First-principles data

When the reaction TiCl3* → TiCl2* + Cl* (further dissociation; following TiCl4 → TiCl3* + Cl*; the grafted Ti is bonded to three Ru of the surface) on clean ruthenium (0001) surface (A = 1.01 nm² per surface cell) is calculated with rev-vdW-DF2//r²SCAN+rVV10 (remark: not checked against measurements), the reaction energy is -0.42 eV and the reaction energy (to the product, at the best site found) is -0.52 eV. When the gas-phase dissociative ionization e⁻ + OiPr → Me2CO⁺ + H + 2 e⁻ (parent molecule: isopropoxyl radical) is calculated with r²SCAN-D4//ωB97X-D3(BJ) (remark: not checked against measurements), the thermochemical threshold energy at 0 K is 9.88 eV. We ran PBEsol on rescaled r²SCAN geometries on a free-standing 0.81 nm diameter [10-10] nanowire of MoP (P-6m2) (20 atoms per repeat, as Mo10P10, 300 K, current along the wire) (remark: not checked against measurements; partly reconstructed from the ideal cut) and found that its ballistic conductance (Fermi level shifted by -0.2 eV) is 1.89 G₀, its ballistic conductance (Fermi level shifted by -0.1 eV) is 1.39 G₀, its ballistic conductance (Fermi level shifted by +0.1 eV) is 0.949 G₀ and its ballistic conductance (Fermi level shifted by +0.2 eV) is 1.48 G₀. When one Sn atom on a free-standing pristine ZrS2 monolayer with the octahedral 1T structure is calculated with rev-vdW-DF2 on r²SCAN+rVV10 geometries (remark: the same calculation in r2SCAN+rVV10 missed its lab check; may not be converged), the binding energy (at its deepest site, against the free atom, positive if bound) is 2.68 eV and the energy relative to the free atom (at the transition state for passing through) is 1.24 eV. We ran PBEsol on the band of the antisymmetric deformation of GeH3 bonded to Si (2 modes per cell) at the reacting site after the step GeH4(g) → GeH3* + H* (at the two atoms of one dimer (bare Si and bare Si)) on clean Si0.5Ge0.5(001)-2×1 (2.5 nm² cell) (remark: the product may have lower forms) and found that its harmonic wavenumber (intensity-weighted mean) is 842 cm-1. We ran transition-state theory on PBE0-D3(BJ) on r²SCAN+rVV10 geometries on one Ar atom in organosilicate glass (SiCOH) with 25% of its bridges as Si-CH2-Si (Si32C16O48H32 model) (remark: not checked against measurements; the glass is a bond-switching model; may hold only below about 10^5 Pa; uncertain by an order of magnitude or more; a real film may be far more permeable) and found that its log10 of the permeability in mol/(m s Pa) (dilute gas, 25 °C, median over 5 cells) is -25.6. When the Ti(CH3)Cl* → TiCl* + CH3* step on the Al-terminated (110) facet of γ-TiAl is calculated with r²SCAN+rVV10//rev-vdW-DF2 (remark: this method puts whole depositions too far uphill; the energy of spin polarization is rev-vdW-DF2's; the slab's lower magnetic state isn't used), the reaction energy (each species adsorbed separately) is 0.90 eV. We ran B3LYP-D4/C-PCM on the second TS of aqueous Si–O bond scission by the HF/H3O⁺ pair in Si(OSiH3)(OH)F-OSiH3 (a molecular model of SiO2) (3 further explicit waters, etchant at 1 mol/L, its parts already together, associative path; at this point: H transfer) and found that its Si-O distance (bond to the leaving group) is 1.805 Å and its magnitude of the imaginary frequency is 432 cm-1. When CH2NHC on the Si-terminated (111) surface of CoSi2 is calculated with r²SCAN+rVV10//rev-vdW-DF2 (remark: the same calculation in rev-vdW-DF2 missed its lab check), the formation energy (against CH4(g), NH3(g) and H2(g)) is 2.91 eV. When the gas-phase dissociative ionization e⁻ + InH(OEt) → InH + OEt⁺ (rearranged) + 2 e⁻ is calculated with ωB97M-V//ωB97X-D3(BJ) (remark: not checked against measurements), the thermochemical threshold energy at 0 K is 8.03 eV. We ran r²SCAN+rVV10 on r²SCAN geometries on the recoil ejection of HfF from the surface of fluorinated monoclinic HfO2(001), with 7.6 bridging F per nm² (kick along the outward normal to the group HfF as a whole with ligands that it shared with its neighbours, which has 4 Hf-O, 1 Hf-F and 1 F-Hf bonds to the surface and whose Hf lies 1.13 Å below the highest atom, 1.06 nm² cell at 0 K) (remark: not checked against measurements) and found that its frozen-atom removal energy (to take neutral HfF far away with every atom frozen) is 21.08 eV. We ran r2SCAN on Al on Si's site next to interstitial Ni in diamond cubic Si (Fd-3m) (in its lowest form at each charge) and found that its relaxation volume (charge -1, Fermi level at the valence band top) is 9.0 Å³, its relaxation volume (charge -1, Fermi level at the conduction band bottom) is 11.8 Å³, its slope of the formation energy with tensile biaxial strain in the (001) plane (charge -1, Fermi level at the valence band top, minimum over orientations) is -73 meV/%, its slope of the formation energy with tensile biaxial strain in the (001) plane (charge -1, Fermi level at the valence band top, maximum over orientations) is -61 meV/%, its slope of the formation energy with tensile strain under uniaxial stress along [110] (charge -1, Fermi level at the valence band top, minimum over orientations) is -46 meV/% and its slope of the formation energy with tensile strain under uniaxial stress along [110] (charge -1, Fermi level at the valence band top, maximum over orientations) is -11 meV/%. We ran optB88-vdW//r²SCAN+rVV10 on the reaction Mo(CO)6 → Mo(CO)5* + CO* at a full inhibitor layer of aniline (bound by aniline → C6H6N* + ½ H2; 2.0 per nm²), less one molecule per cell, on bare W(110) (1.48 nm² cell) (remark: not checked against measurements; other bonds change too) and found that its reaction energy (from the separated reactants to the adsorbed products) is -5.33 eV. When the reaction Mo(NtBu)2(NMe2)2 → Mo(NtBu)2(NMe2)* + NMe2* (Mo(NtBu)2(NMe2)2 = bis(tert-butylimido)bis(dimethylamido)molybdenum) on bare Mo(110) (1.54 nm² cell) is calculated with RPBE//r²SCAN+rVV10 (remark: not checked against measurements), the reaction energy (from the separated reactants to the adsorbed products, with the surface annealed) is -1.51 eV. When [WO2(C6H5O3)(OH)(H2O)] in water (distorted octahedral, singlet, ligand bound by 1 carbonyl O and 1 phenolic O; ligand, in any protonation state: maltolate) is calculated with ωB97M-V/SMD//B3LYP-D4 with no outer waters, the intrinsic atomic orbital charge on W is 2.05 e, the intrinsic atomic orbital charge on the maltolate ligand is -0.32 e, the intrinsic atomic orbital charge on the hydroxide ligand is -0.40 e, the mean intrinsic atomic orbital charge per oxo ligand is -0.73 e, the intrinsic atomic orbital charge on the water ligand is 0.12 e and the intrinsic atomic orbital charge on the most positive H is 0.431 e. When the entrance-channel complex of the gas-phase SiF4 + N2H4 → SiF3NHNH2 + HF protolysis (multiplicity = 1) is calculated with ωB97X-D3(BJ), the entropy at 298 K and 1 bar relative to the separated reactants is -150.3 J/(mol K) and the total Hirshfeld charge on the first reactant's atoms is -0.32 e. When P_i in alpha-Si3N4 is calculated with DD-RSH-CAM (remark: a lower state may be missing; this method missed its lab check), the transition level above valence band (+3/+2) is 1.43 eV, the transition level below conduction band (+3/+2) is 5.82 eV, the transition level above valence band (+2/+1) is 2.49 eV, the transition level below conduction band (+2/+1) is 4.76 eV, the transition level above valence band (+1/0) is 3.14 eV and the transition level below conduction band (+1/0) is 4.12 eV. When gaseous ReOBr (name: bromooxorhenium) is calculated with ωB97X-D3(BJ), the Hirshfeld charge on the Re atom is 0.35 e, the Hirshfeld charge on the O atom is -0.24 e, the Hirshfeld charge on the Br atom is -0.10 e, the Hirshfeld spin population on the Re atom is 1.90, the Hirshfeld spin population on the O atom is 0.02 and the Hirshfeld spin population on the Br atom is 0.08. We ran harmonic transition-state theory on rev-vdW-DF2 on IrF* → Ir* + F* on Ir(211) (remark: this method missed its lab check on barriers) and found that its log10 of the forward rate constant in s⁻¹ (200 °C) is 3.8, its log10 of the forward rate constant in s⁻¹ (300 °C) is 5.3, its log10 of the forward rate constant in s⁻¹ (400 °C) is 6.3 and its log10 of the backward rate constant in s⁻¹ (300 °C, per site at unit coverages) is 9.2. When Mo_i in CuAu-ordered Ga0.5Al0.5As (P-4m2, No. 115) (alloy with an ordered atomic arrangement) is calculated with r2SCAN, the Bader charge of the Mo atom (defect charge +2) is 0.47 e, the Bader charge of the Mo atom (defect charge +1) is 0.25 e and the Bader charge of the Mo atom (defect charge 0) is 0.06 e. When the anation of [Ru(H2O)6]³⁺ by NO2⁻ in aqueous medium to yield [Ru(NO2)(H2O)5]²⁺ and H2O (ligand, in any protonation state: nitrite) is calculated with ωB97M-V/SMD//B3LYP-D4 with 12 explicit outer waters (remark: this method missed its lab check; the method's mean absolute error on like measurements is 1.8 log units), the log10 of the binding constant at 25 °C is 8.2 and the standard Gibbs energy of reaction at 25 °C is -46.9 kJ/mol. We ran PBE0-D3(BJ)//ωB97X-D3(BJ) on the gas-phase dissociative ionization e⁻ + SnMe2(OMe) → SnMe2 + OCH3⁺ (rearranged) + 2 e⁻ (remark: not checked against measurements) and found that its thermochemical threshold energy at 0 K is 9.53 eV. When the removal of one surface atom as InF3(g) on surface-hydroxylated bixbyite In2O3(111) (3.4 × 10¹⁴ bridging OH/cm²) after HF uptake of 3.4 × 10¹⁴ cm⁻² (surface area of 1.78 nm² per cell) is calculated with RPBE//r²SCAN+rVV10 (remark: not checked against measurements; a rebuilt layer, which a real surface needn't reach; an upper bound), the removal energy (at the easiest site found, with any ligands taken from the surface) is 3.12 eV. When Ta_i in diamond-cubic Ge (Fd-3m, No. 227) (using elemental reference phases for the atomic chemical potentials) is calculated with r²SCAN with HSE06 band edges (remark: an unsure finite-size correction; a lower state may be missing; not checked against measurements), the formation energy with Fermi level in mid gap is 4.22 eV and the most stable charge with Fermi level in mid gap is 1 e. When the gas-phase dissociative ionization e⁻ + GeH2(NH2)2 → GeH(NH2)2 + H⁺ + 2 e⁻ is calculated with PBE0-D3(BJ)//ωB97X-D3(BJ) (remark: not checked against measurements), the thermochemical threshold energy at 0 K is 16.92 eV. When F_i at the (101) twin in C54 TiSi2 (one solute atom per 0.80 nm², Miller indices for the setting with short a, intermediate b and long c) is calculated with r2SCAN (remark: not checked against measurements; the host has moments that may be an artifact), the Rice-Wang change in the work of separation per solute atom (negative if embrittling) (solute left where the cleavage finds it) is -3.86 eV, the change in the work of separation per area (solute left where the cleavage finds it) is -0.77 J/m² and the free-surface segregation energy from an interstitial site in bulk TiSi2 (negative if bound) (solute left where the cleavage finds it) is -4.19 eV. We ran TASK on r²SCAN geometries on β-Ga2O3 (C2/m) with substitutional Zr_Ga at a concentration of 3.2×10²¹ cm⁻³ (8.33% of Ga sites) (periodic neutral impurity centers, 6 O in the first coordination shell, pristine r2SCAN lattice vectors, non-SOC calculation) (remark: not checked against measurements; dopant states pin the Fermi level, so the carrier count is an estimate) and found that its mean energy of the second-lowest Zr d level in the conduction band (above the valence band edge) is 6.29 eV, its bottom of the second-lowest Zr d level in the conduction band (above the valence band edge) is 5.95 eV, its top of the second-lowest Zr d level in the conduction band (above the valence band edge) is 6.62 eV, its filling of the second-lowest Zr d level in the conduction band is 0.0 % and its share on Zr of the second-lowest Zr d level in the conduction band is 71 %. We ran PBE0-D3(BJ) on the gas-phase reaction Ba(Me-amd)2 + H2O → Ba(OH)(Me-amd) + HMe-amd (Me-amd: N,N'-dimethylacetamidinato) (remark: not checked against measurements; the saddle lies below the separated products; the reactants first form a complex; the barrier from the reactants' complex may be much higher) and found that its activation enthalpy at 298 K (one step, from separated reactants) is -77.4 kJ/mol and its activation entropy at 298 K and 1 bar (one step, from separated reactants) is -153 J/(mol K). When LuH2⁻ formation by electron attachment to gas-phase LuH3 with loss of a neutral hydrogen atom is calculated with r²SCAN-D4//ωB97X-D3(BJ) (remark: not checked against measurements), the thermochemical threshold energy at 0 K is 2.15 eV. We ran TASK on orthorhombic TiNi2Cu (Pmmn, No. 59) (with lattice parameters ordered a < b) (remark: not checked against measurements) and found that its Fermi surface area summed over both spins is 25.9 Å⁻², its mean Fermi velocity is 4.58 ×10⁵ m/s and its density of states at the Fermi level is 0.463 states/(eV atom). When 4-layer MoSe2 with AbA CaC BcB CbC stacking (bottom-up stacking notation, uppercase anions) is calculated with r²SCAN+rVV10 (remark: not checked against measurements), the mean electrostatic potential at layer 2's atoms minus layer 1's (from the bottom) is 55.6 mV, the electron transfer upward from layer 1 to layer 2 is -1.56 ×10¹² cm⁻², the mean electrostatic potential at layer 3's atoms minus layer 2's (from the bottom) is 48.7 mV, the electron transfer upward from layer 2 to layer 3 is -1.52 ×10¹² cm⁻², the mean electrostatic potential at layer 4's atoms minus layer 3's (from the bottom) is -6.9 mV and the electron transfer upward from layer 3 to layer 4 is 0.10 ×10¹² cm⁻². When the aqueous reaction HF + Zr(OH)3(OZr(OH)3) → ZrF(OH)3 + Zr(OH)4 (undissociated molecules at 1 mol/L in pure water, no explicit solvent) is calculated with DLPNO-CCSD(T)/CBS//B3LYP-D4 plus ωB97M-V/SMD solvation (remark: checked against only a few measurements; the continuum hydrates HF too weakly), the Gibbs energy of reaction at 25 °C is -39.8 kJ/mol.